DFT results

* low-density amorphous InGaZnO4 (5.24 g/cm³) with an O vacancy, independent structural model 4 with 168 atoms: HSE06 (relaxed in HSE06) + transition-state theory with r²SCAN prefactors (remark: a learned potential made the glass; not checked against measurements) log10 diffusion coefficient (cm²/s) of the defect with charge +2 at T = 100 °C -25.5, log10 diffusion coefficient (cm²/s) of the defect with charge +2 at T = 200 °C -20.7, log10 diffusion coefficient (cm²/s) of the defect with charge +2 at T = 300 °C -17.6, log10 diffusion coefficient (cm²/s) of the defect with charge +2 at T = 400 °C -15.3